Simulation summary

Task: estimate the HSE06 result for the manganese-vacancy pair (Mn_Ga–V_N) in wurtzite gallium nitride (charge +2, spin 3/2, about Cs symmetry, nucleus: Ga with 3 N at 1.89 Å, 3.45 Å from the atom with the most spin) (remark: may be spin-contaminated).
Answer: ⁶⁹Ga quadrupolar coupling constant CQ 88.6 MHz, quadrupolar asymmetry parameter ηQ 0.02, spin density integrated over the atom's Voronoi cell -0.135 electrons, atomic s spin population ρs (PAW sphere) -0.001 electrons, spin-up minus spin-down p occupation in the atom's PAW sphere -0.032 electrons and d-orbital spin population in the atom's PAW sphere -0.007 electrons

Q: What does r2SCAN on HSE06 geometries give for the calcium-lithium pair (Ca_Ga–Li_Ga) in beta-gallium oxide (charge -2, spin 1/2, on the Ga site with 4 O at a mean 1.84 Å and the Ga site with 6 O at a mean 2.00 Å, about C1 symmetry, nucleus: Ga with 4 O at 1.78 to 1.89 Å, 3.01 Å from the atom with the most spin) (remark: the sign means little, as η is near 1)?
A: The ⁶⁹Ga quadrupolar coupling constant CQ is 24.4 MHz.